Calculated properties

ZnBr2 (I41/acd), O on Br's site, site 16d at 0 0.25 0.0 / HSE (remark: further charges may be stable) / charge-state transition level (0/1-) referenced to the VBM 2.00 eV / charge-state transition level (0/1-) under the CBM 2.51 eV
HgZnTe2 (P-4m2), Te on Zn's site / HSE (remark: further charges may be stable) / charge-state transition level (2+/1+) referenced to the VBM 0.07 eV / charge-state transition level (2+/1+) under the CBM 0.90 eV / charge-state transition level (1+/0) referenced to the VBM 0.24 eV / charge-state transition level (1+/0) under the CBM 0.73 eV
tetradymite (Bi2Te2S) (R-3m), F on Te's site / r²SCAN+rVV10 with HSE06 band edges (remark: further charges may be stable) / charge-state transition level (1+/0) referenced to the VBM 0.78 eV / charge-state transition level (1+/0) under the CBM 0.00 eV
HfO2 (Pca21), Ta at the Hf position complexed with Sr at the Hf position / r²SCAN / charge-state transition level (1-/2-) referenced to the VBM 4.25 eV